Calculated properties

Task: estimate the HSE06@PBE result for NaLiTa₂O₆ in R3.
Answer: calculated energy band gap 5.17 eV

Task: estimate the PBE+rVV10L result for a neutral Si vacancy (V_Si) (site 5 of 5) in GeSi₅ in P-1 (supercell size: 24 atoms, chemical potential limit: Si-rich) (remark: doubtful: it includes the strain energy of another functional's geometry).
Answer: E_form 2.92 eV

Q: What does PET-OMat-S (machine-learned potential) give for a Se-on-S substitution (Se_S) (site 2 of 2) in 4H-zinc sulfide (1-in-16 replacement)?
A: The substitution energy E_sub is 0.30 eV.

Task: estimate the PET-OMAD-S (machine-learned potential) result for D03 Mg₃La.
Answer: aggregate compressional wave velocity VP 4.129 km s⁻¹, shear sound speed (polycrystalline) 2.263 km s⁻¹ and elastic Debye temperature θD 253.6 K

Task: estimate the PBE+U result for a Ti-on-Ta substitution (Ti_Ta) in Ta₂O₅ (tantalum pentoxide) in Cmmm (1-in-8 replacement) (remark: doubtful).
Answer: net spin magnetization integrated over the cell 0.023 Bohr magnetons and largest single-site spin moment (m_max) 0.003 Bohr magnetons

Task: estimate the rSCAN result for a B-on-C substitution (B_C) in cubic dititanium carbide (x_B = 25%).
Answer: DOS within ~0.4 eV of EF 0.569 states/eV per atom

Q: What does PBE+D3(BJ) give for a neutral Sb vacancy (V_Sb) in Cd₂Sb₂Te₅ in P-3m1 (36-site supercell)?
A: The calculated gap between the highest occupied and lowest unoccupied levels is 0.000 eV and the calculated largest spacing between adjacent energy levels near the Fermi level is 0.242 eV.

Q: What does PBEsol give for ilmenite magnesium metastannate?
A: The cell volume per atom is 11.4 A^3/atom.

Task: estimate the optB88-vdW result for a neutral Se vacancy (site 2 of 3) in Mo2SSe3 in P3m1 (24-atom cell, from the pure elements).
Answer: E_form 2.85 eV

Task: estimate the PBEsol result for a (11-20)-oriented surface of ordered NiSb₀.₅As₀.₅ in P-6m2 (7.5 Å thick).
Answer: DOS within ~0.2 eV of EF 0.591 states/eV per atom

Q: What does SevenNet-0 (machine-learned potential) give for a neutral K vacancy (7-fold site) in K2PO3F in Pnma (28-atom cell, from the pure elements)?
A: The E_form is 4.22 eV.

Q: What does PET-OMat-S (machine-learned potential) give for a (110)-oriented surface of NbMn₂Al in Fm-3m (4.2 Å thick)?
A: The surface formation energy is 1.97 J m⁻².

Q: What does PBEsol give for a Mo-on-W substitution (Mo_W) (next to 1 Ge and 9 Si) in W₃GeSi₅ in Fmm2 (1-in-9 replacement)?
A: The substitution energy E_sub is -0.50 eV.

Task: estimate the HSE06@PBE result for a (010)-oriented surface of GeSi₂N₄ in P2₁/m (5.9 Å thick).
Answer: EA 4.11 eV

Experiment gives undoped SiO2 (amorphous, fused silica) a band gap of 9.0 eV (298 K).
Q: What does PBE0@PBE give for a neutral Si self-interstitial (Siᵢ) in SiO₂ (silica) in I4/mcm (24-site supercell) (remark: doubtful)?
A: The calculated largest spacing between adjacent energy levels near the Fermi level is 3.986 eV.

Q: What does B3LYP give for Sc₆Ga₂BAl₃N₁₂ in P31m (remark: doubtful: it includes the strain energy of another functional's geometry)?
A: The mixing energy relative to Sc₂GaAlN₄ and Sc₂BAlN₄ in the P3m1 structure is -14.27 meV/atom.